Calculated properties

A defect pair of tantalum substituting for hafnium and gallium substituting for hafnium in ordered Hf0.5Zr0.5O2 [#7] (polar orthorhombic phase, Hf and Zr in alternate (001) planes, charge -1, spin 1/2, about C1 symmetry, nucleus: Hf with 7 O at 2.04 to 2.26 Å, 3.77 Å from the atom with the most spin) was studied in HSE06 (remark: hardly checked against measurements for such a metal; the isotropic part lacks core polarization), where its principal component of A(¹⁷⁷Hf) with the smallest absolute value equals 2.01 MHz, its ¹⁷⁷Hf principal hyperfine coupling constant (middle by magnitude) equals 2.19 MHz and its ¹⁷⁷Hf principal hyperfine coupling constant (largest in magnitude) equals 3.26 MHz.